{"formula": "Mn8CoNiO10", "sg": "P1, #1", "xc": "r2SCAN meta-GGA", "highest spin magnetic moment among all atomic sites [Bohr magnetons]": 4.440}
{"formula": "BiVN2Br2", "sg": "Amm2, #38", "xc": "r2SCAN+rVV10", "highest spin magnetic moment among all atomic sites [Bohr magnetons]": 2.127}
{"formula": "CrPCl", "sg": "P3m1, #156", "xc": "rev-vdW-DF2", "highest spin magnetic moment among all atomic sites [Bohr magnetons]": 2.346}
{"formula": "Sr2MnTeO6", "sg": "I4/m", "xc": "PW91+U", "remark": "not the ground state", "highest spin magnetic moment among all atomic sites [Bohr magnetons]": 4.547}
{"formula": "K2NaCr8O17", "sg": "Cm, #8", "xc": "r2SCAN meta-GGA", "highest spin magnetic moment among all atomic sites [Bohr magnetons]": 2.630}
{"formula": "MnZnS2", "sg": "Cm, #8", "xc": "HSE06 hybrid DFT", "highest spin magnetic moment among all atomic sites [Bohr magnetons]": 4.204}
{"formula": "MnFeSSe", "case": "2D slab, uniaxial strain of +2.4% in the sheet plane, transverse to the shortest primitive vector", "xc": "HSEsol", "remark": "doubtful", "highest spin magnetic moment among all atomic sites [Bohr magnetons]": 3.903}
{"formula": "VCl2", "sg": "C2/m", "case": "+4.5% shear strain between [010] and [001]", "xc": "DFT-LDA", "highest spin magnetic moment among all atomic sites [Bohr magnetons]": 2.326, "energy relative to the unstrained structure [meV/atom]": 1.473, "shear stress τ [GPa]": 0.566}
{"formula": "K3Mn2VO8", "sg": "P-3m1, #164", "xc": "PBE+U", "highest spin magnetic moment among all atomic sites [Bohr magnetons]": 2.680}
{"formula": "Na2ZnFeF7", "sg": "Ima2, #46", "xc": "r2SCAN meta-GGA", "highest spin magnetic moment among all atomic sites [Bohr magnetons]": 4.290}
{"formula": "HfVTi2O8", "sg": "Cmmm, #65", "case": "-0.8% [100] uniaxial strain", "xc": "DFT (PBEsol)", "highest spin magnetic moment among all atomic sites [Bohr magnetons]": 0.864, "energy relative to the unstrained structure [meV/atom]": 0.954, "σ (uniaxial, tension positive) [GPa]": -3.263}
{"formula": "MoVS3Te", "sg": "P3m1, #156", "case": "(0001) in-plane biaxial strain of +2.4%, no out-of-plane cell relaxation", "xc": "DFT-LDA", "highest spin magnetic moment among all atomic sites [Bohr magnetons]": 0.317}
{"formula": "ScAg2FeF7", "sg": "Imma", "xc": "PBE+U", "highest spin magnetic moment among all atomic sites [Bohr magnetons]": 3.780}
{"formula": "Sc2Cr9IrPt2", "sg": "Cmcm, #63", "xc": "DFT (PBE)", "highest spin magnetic moment among all atomic sites [Bohr magnetons]": 0.000}
{"formula": "CoTiF6", "sg": "Fm-3m, #225", "case": "(001) in-plane biaxial strain of -4.5%, no out-of-plane cell relaxation", "xc": "HSE06 hybrid DFT", "remark": "not the ground state", "highest spin magnetic moment among all atomic sites [Bohr magnetons]": 2.570}
{"formula": "MgNiCr4O8", "sg": "F-43m", "case": "+3.6% biaxial strain in the (111) plane", "xc": "DFT (PBEsol)", "remark": "doubtful: a reported test of magnetic order or of stability may not show what is said of it", "highest spin magnetic moment among all atomic sites [Bohr magnetons]": 2.357}
{"formula": "NbReS4", "sg": "P-3m1, #164", "xc": "BLYP", "remark": "doubtful: the smearing may have much effect on the result", "highest spin magnetic moment among all atomic sites [Bohr magnetons]": 0.001}
{"formula": "Cs4V2S5", "sg": "Cm, #8", "case": "biaxial ε∥ = -0.8%, (010) plane", "xc": "DFT (PBEsol)", "highest spin magnetic moment among all atomic sites [Bohr magnetons]": 1.416, "energy relative to the unstrained structure [meV/atom]": 0.218, "mean biaxial stress (tension positive) [GPa]": -0.145}
{"formula": "LiVF3", "sg": "R-3", "case": "+1% biaxial strain in the (0001) plane", "xc": "DFT (PBEsol)", "highest spin magnetic moment among all atomic sites [Bohr magnetons]": 2.337, "energy relative to the unstrained structure [meV/atom]": 0.120, "mean biaxial stress (tension positive) [GPa]": 0.771}
{"formula": "VCoP2S6", "sg": "C2, #5", "xc": "rVV10", "highest spin magnetic moment among all atomic sites [Bohr magnetons]": 1.952}
{"formula": "NaMnSb", "sg": "P4/nmm, #129", "case": "+1% [110] uniaxial strain", "xc": "DFT (PBEsol)", "highest spin magnetic moment among all atomic sites [Bohr magnetons]": 3.608, "energy relative to the unstrained structure [meV/atom]": 0.396, "σ (uniaxial, tension positive) [GPa]": 0.517, "experiment": "unstrained NaMnSb (PbFCl type, P4/nmm): ordered moment = 4.08 μB (for Mn, extrapolated to 0 K)"}
{"formula": "NaCoAlF6", "sg": "P321, #150", "xc": "r2SCAN meta-GGA", "highest spin magnetic moment among all atomic sites [Bohr magnetons]": 2.790}
{"formula": "FeAu2SiS4", "case": "2D slab", "xc": "r2SCAN meta-GGA", "highest spin magnetic moment among all atomic sites [Bohr magnetons]": 3.288}
{"formula": "VFeP2S6", "sg": "C2, #5", "case": "biaxial ε∥ = -1%, (001) plane", "xc": "HSE06 hybrid DFT", "highest spin magnetic moment among all atomic sites [Bohr magnetons]": 3.444}
{"formula": "MnNbCl6", "sg": "P-31m, #162", "case": "constrained to the MnNbBr6 lattice", "xc": "DFT (PBE)", "highest spin magnetic moment among all atomic sites [Bohr magnetons]": 4.582}
{"formula": "CsFeZrO4", "sg": "Imm2, #44", "xc": "PBE+U", "highest spin magnetic moment among all atomic sites [Bohr magnetons]": 4.190}
{"formula": "CuBiF4", "sg": "Cmmm, #65", "xc": "r2SCAN meta-GGA", "highest spin magnetic moment among all atomic sites [Bohr magnetons]": 0.085}
{"formula": "NiHfO3", "sg": "R-3, #148", "case": "ferromagnetic configuration", "xc": "DFT (PBE)", "highest spin magnetic moment among all atomic sites [Bohr magnetons]": 1.578}
{"formula": "Ho2O2S", "sg": "P-3m1", "xc": "DFT (PBEsol)", "highest spin magnetic moment among all atomic sites [Bohr magnetons]": 3.839, "experiment": "ordered moment = 7.9 μB (for Ho, 1.5 K)"}
{"formula": "ThCo2Ge2", "sg": "P4/nmm, #129", "case": "alternating spin-up and spin-down (100) planes", "xc": "r2SCAN meta-GGA", "remark": "doubtful", "highest spin magnetic moment among all atomic sites [Bohr magnetons]": 1.166}
{"formula": "MnBr2", "sg": "C2/m", "case": "+1.5% shear strain between [010] and [001]", "xc": "DFT (PBE)", "highest spin magnetic moment among all atomic sites [Bohr magnetons]": 4.287, "experiment": "unstrained MnBr2 (CdI2 type, P-3m1): ordered moment = 5 μB (for Mn)"}
{"formula": "eskolaite (chromic oxide)", "case": "biaxial ε∥ = +1%, (11-20) plane", "xc": "r2SCAN meta-GGA", "highest spin magnetic moment among all atomic sites [Bohr magnetons]": 2.752, "experiment": "unstrained Cr2O3 (corundum, R-3c): ordered moment = 2.8 μB (for Cr, neutron diffraction)"}